Simulation summary

With OFR2, we obtain for TaCl3Br (C2/m, no. 12) (remark: doubtful) a harmonic mean of the directional hole effective masses of 8.608 m_0.
Calculations on a two-dimensional structure of MgSb2F8 (C2/m, no. 12) (1-layer-thick film) with PBEsol+D3(BJ) yield a harmonic mean of the directional hole effective masses of 4.000 m_0.
Calculations on CdAl4As4Se (Cm) with TM yield a harmonic mean of the directional hole effective masses of 0.293 m_0 and a median ħω of optical transitions of 4.545 eV.
With r²SCAN+D3(BJ)-ATM, we obtain for a two-dimensional structure of InGa2TeSe2 (Cm, no. 8) (1-layer-thick film) a harmonic mean of the directional hole effective masses of 0.254 m_0.
With r²SCAN+SOC, we obtain for Ba2MgF6 (I4/mmm, no. 139) (remark: doubtful) a harmonic mean of the directional hole effective masses of 2.567 m_0.
Calculations on CsRbAg6Te4 (C2/m) with HISS yield a harmonic mean of the directional hole effective masses of 0.625 m_0, a VRH shear modulus G of 5.48 GPa, a Young's modulus (Voigt–Reuss–Hill average) of 13.70 GPa, a Poisson's ratio ν_H in the Hill approximation of 0.251, a longitudinal sound speed in the polycrystalline material of 1.842 km s⁻¹ and a speed of sound (shear waves, polycrystal) of 1.063 km s⁻¹.
With DFT (LDA), we obtain for Zn4SeTe2S (Cm, no. 8) a harmonic mean of the directional hole effective masses of 0.278 m_0.
Calculations on Mg4SnTe4Se (Cm) with DFT-r2SCAN yield a harmonic mean of the directional hole effective masses of 1.153 m_0 and an E_mix (ref. Mg4SnTe5 and Mg4SnSe5, both Imm2) of -4.625 meV/atom.
Calculations on Mg2Cd3S3Se2 (R3m, no. 160) with DFT-PBEsol yield a harmonic mean of the directional hole effective masses of 0.343 m_0, a VRH shear modulus G of 16.57 GPa, a Young's modulus (Voigt–Reuss–Hill average) of 45.18 GPa, an elastic modulus C11 of 82.41 GPa and an elastic modulus C12 of 43.69 GPa.
Calculations on MgAl2Se4 (I-42m, no. 121) with AM05 yield a harmonic mean of the directional hole effective masses of 1.022 m_0.
Calculations on HfPt2S6 (R-3, no. 148) with r²SCAN+D3(BJ)-ATM yield a harmonic mean of the directional hole effective masses of 1.111 m_0.
With r²SCAN+D3(BJ), we obtain for a two-dimensional structure of HfSSe (C2/m, no. 12) (5 monolayers) a harmonic mean of the directional hole effective masses of 0.213 m_0.
With rVV10, we obtain for NaSrAs (F-43m, no. 216) (remark: doubtful) a harmonic mean of the directional hole effective masses of 1.118 m_0.
Calculations on Ba4SeTe3 (Cmmm) with DFT-HSE06 yield a harmonic mean of the directional hole effective masses of 0.424 m_0.
With optB88-vdW, we obtain for Mg2NbN3 (C2/c, no. 15) a harmonic mean of the directional hole effective masses of 0.647 m_0.
With r²SCAN+rVV10, we obtain for Ge4Zn2O4Br3Cl (P1, no. 1) (remark: doubtful) a harmonic mean of the directional hole effective masses of 1.150 m_0.
With TASK, we obtain for TlCdSbCl6 (P312, no. 149) a harmonic mean of the directional hole effective masses of 1.840 m_0.
With r²SCAN+D4, we obtain for Sb6SSe3Te5 (Cm) a harmonic mean of the directional hole effective masses of 0.240 m_0.
Calculations on Cs3Ag3P2 (R-3m, no. 166) with mTASK yield a harmonic mean of the directional hole effective masses of 1.522 m_0.
With r²SCAN+SOC, we obtain for BaSrHfS4 (Cmmm, no. 65) (remark: doubtful) a harmonic mean of the directional hole effective masses of 0.874 m_0.
With DFT (LDA), we obtain for a sheet of GeBi2S4 (R-3m) (2 layers) (remark: doubtful) a harmonic mean of the directional hole effective masses of 1.254 m_0.
With DFT-r2SCAN, we obtain for Ga6PSb5 (C2, no. 5) a harmonic mean of the directional hole effective masses of 0.082 m_0.
With r²SCAN+D3(BJ), we obtain for a sheet of 1T-HfSe2 (P-3m1) (4 layers) a harmonic mean of the directional hole effective masses of 0.205 m_0.
With DFT-r2SCAN, we obtain for La3ScLu4S12 (Pm) a harmonic mean of the directional hole effective masses of 0.578 m_0 and an E_mix (ref. LaLuS3 and ScLuS3, both Pnma) of 11.39 meV/atom.
With DFT-r2SCAN, we obtain for Al2InSi3C3N3 (P31m, no. 157) a harmonic mean of the directional hole effective masses of 0.765 m_0, a VRH shear modulus G of 140.4 GPa, a Young's modulus (Voigt–Reuss–Hill average) of 342.6 GPa, an E_mix (ref. AlSiCN and InSiCN, both P3m1) of -15.18 meV/atom, a Poisson's ratio ν_H in the Hill approximation of 0.220 and a calculated Vickers hardness (empirical relation) of 21.19 GPa.
With DFT-HSE06, we obtain for CsKPdH4 (I-4m2, no. 119) (remark: doubtful) a harmonic mean of the directional hole effective masses of 8.289 m_0.
Calculations on Li3YAs2 (P-3m1, no. 164) with DFT-r2SCAN yield a harmonic mean of the directional hole effective masses of 0.287 m_0.
Calculations on KNa3H4S4 (P1, no. 1) with TASK (remark: doubtful) yield a harmonic mean of the directional hole effective masses of 2.828 m_0.
Calculations on YLuCl2Br4 (C2) with HLE17 yield a harmonic mean of the directional hole effective masses of 1.871 m_0.
Calculations on Li2CdGeS4 (Fmm2, no. 42) with BLYP+D3 (remark: doubtful) yield a harmonic mean of the directional hole effective masses of 0.849 m_0.
With DFT (LDA), we obtain for Cu2CrS4 (P-42m) (remark: doubtful: the gap is so narrow that the bands may be inverted) a harmonic mean of the directional hole effective masses of 0.774 m_0.
With HSE06+D3, we obtain for AlGa3S4F4 (P3m1, no. 156) (remark: doubtful) a harmonic mean of the directional hole effective masses of 0.563 m_0.